LDA predicts that Ga replacing Sn in herzenbergite (stannous sulfide) (doped with 6.25% gallium) (remark: doubtful) has a total spin magnetic moment of the cell of 0.333 Bohr magnetons and a maximum local spin moment of 0.146 Bohr magnetons. PBEsol predicts that Ge replacing P (site 2 of 3) in ordered AlP<sub>0.75</sub>As<sub>0.25</sub> (R3m, no. 160) (on 1 of 12 sublattice sites) (remark: doubtful: the moment doesn't fit the electron count, so bands are partly filled on this k-mesh) has a total spin magnetic moment of the cell of 0.555 Bohr magnetons and a maximum local spin moment of 0.065 Bohr magnetons.